DFT results

SnNi<sub>3</sub>PbS<sub>2</sub> in R-3m, copper atom occupying a lead lattice site (Cu<sub>Pb</sub>), on 1 of 4 sublattice sites | PET-OMAD-S (machine-learned potential) | substitution energy: 1.0 eV
ZnMgO<sub>2</sub> in R-3m, copper atom occupying a magnesium lattice site (Cu<sub>Mg</sub>), in-plane biaxial strain of -1.6%, (0001) orientation (pseudocubic {111}), 1-in-7 substitution | PET-OMat-S (machine-learned potential) | substitution energy: 4.8 eV
Ti3W3Al2C4 in P-3m1, Nb substituting for Ti (3-fold site), 1 in 12 | PET-OMAD-S (machine-learned potential) | substitution energy: 0.8 eV
ordered CdS0.25Se0.25Te0.5 in R3m, Al incorporated on the Cd sublattice (AlCd) (next to 3 Se and 1 Te), 1 in 16 | DFT (LDA) (remark: doubtful: it includes the strain energy of another functional's geometry) | substitution energy: 0.3 eV
NiCo<sub>3</sub>Si<sub>4</sub> in R3, gold atom occupying a nickel lattice site (Au<sub>Ni</sub>), on 1 of 4 sublattice sites | DFT-r2SCAN | substitution energy: 3.1 eV
Al<sub>10</sub>MoW in P312, gallium atom occupying an aluminum lattice site (Ga<sub>Al</sub>) (site 2 of 5), on 1 of 30 sublattice sites | DFT-PBEsol | substitution energy: 0.3 eV
Co<sub>3</sub>FeB<sub>2</sub> in Fmm2, copper atom occupying an iron lattice site (Cu<sub>Fe</sub>), on 1 of 6 sublattice sites | DFT-PBE | substitution energy: 0.7 eV
Hf<sub>3</sub>Mg<sub>2</sub>O<sub>8</sub> in P6<sub>3</sub>mc, copper atom occupying a magnesium lattice site (Cu<sub>Mg</sub>) (4-fold site), on 1 of 4 sublattice sites | DFT-PBEsol | substitution energy: 5.4 eV
HfMgB<sub>4</sub> in Pmmm, silver atom occupying a magnesium lattice site (Ag<sub>Mg</sub>), on 1 of 4 sublattice sites | PET-OMat-S (machine-learned potential) | substitution energy: 2.3 eV
Mo<sub>3</sub>WSe<sub>2</sub>Te<sub>6</sub> in Imm2, phosphorus atom occupying a selenium lattice site (P<sub>Se</sub>), on 1 of 4 sublattice sites | rVV10 | substitution energy: 0.9 eV
Al<sub>3</sub>AsSb<sub>2</sub> in P3m1, tin atom occupying an antimony lattice site (Sn<sub>Sb</sub>) (site 3 of 4), on 1 of 12 sublattice sites | PBE+D3(BJ) (remark: doubtful: it includes the strain energy of another functional's geometry) | substitution energy: 1.0 eV
Cu<sub>3</sub>AsSe<sub>4</sub> in I-42m, mercury atom occupying a copper lattice site (Hg<sub>Cu</sub>) (site 1 of 2), on 1 of 12 sublattice sites | LAK (remark: doubtful: it includes the strain energy of another functional's geometry) | substitution energy: 1.1 eV